First-principles data

formula	space group	system	theory	remark	magnetic moment [μB per atom]
IrMnMoSi	F-43m	(110) surface, 8.4 Å slab	DFT (PBEsol)	doubtful	0.6
Mn5B2Ge	I4/mcm	-	SCAN+rVV10	-	1.3
AgV4Te8	F-43m	(001) surface, 10.9 Å slab	HSE06 hybrid DFT	-	0.5
NpH2 (neptunium dihydride)	Fm-3m	(111) surface, 8.9 Å slab	r2SCAN meta-GGA	not the ground state	1.3
TiLiTe2	P-3m1	(11-20) surface, 9.7 Å slab	DFT-LDA	-	0.0
CoAs2O6	P-31m	-	DFT (PBEsol)	not the ground state	0.3
MoCs2OBr5	I4mm	(100) surface, 11.2 Å slab	r2SCAN meta-GGA	-	0.1
AlCr5	P4/mmm	(110) surface, 6.1 Å slab	r2SCAN meta-GGA	doubtful	0.6
Pt5Co	Cmmm	(010) surface, 5.8 Å slab	HSE06 hybrid DFT	-	0.5
Co7Rh3	Amm2	-	DFT (PBEsol)	-	1.3
CuCd2P2O8	P-1	(001) surface, 13.0 Å slab	DFT-LDA	-	0.0
Cu4U2As5	I4/mmm	-	PBEsol+SOC	-	0.3
Al2FeLiO6	C2/m	(010) surface, 16.8 Å slab	r²SCAN+rVV10	not the ground state	0.3
NiWO4 (nickel tungstate)	P2/c	(010) surface, 16.9 Å slab	r2SCAN meta-GGA	not the ground state	0.3
CoPd2K2S4	Fmmm	(110) surface, 7.9 Å slab	HSE06 hybrid DFT	-	0.3
MnK2H6	Fm-3m	-	DD-r²SCANH	-	0.3